First-principles data

formula; system; theory; remark; mean cation–anion bond length in cation layer 1 (numbered from the surface, average of the two faces) [angstrom]; mean cation–anion bond length in cation layer 2 (numbered from the surface, average of the two faces) [angstrom]; mean cation–anion bond length in cation layer 3 (numbered from the surface, average of the two faces) [angstrom]; mean cation–anion bond length in cation layer 4 (numbered from the surface, average of the two faces) [angstrom]; mean cation–anion bond length in cation layer 5 (numbered from the surface, average of the two faces) [angstrom]
a free-standing (010) film of 10 cation layers cut from β (C2/m) Ga2O3; indexed on a 12.2 × 3.0 × 5.8 Å cell, with 2 × (O replaced by 2 Cl) on each face per 69 Å² cell; r²SCAN+rVV10; not checked against measurements; 1.985; 1.919; 1.928; 1.928; 1.929